The reaction N-H* + AsH3 → N-AsH2* + H2 on a-Si3N4 with 4.3 NH2/nm² and 4.3 NH/nm² (1.16 nm² supercell) was studied in r²SCAN+rVV10 (remark: its edge-sharing tetrahedra may be unusually reactive; one patch of a glass that a learned potential made; the slab has a lower form), where its length of the new As-N bond in the product equals 1.86 Å.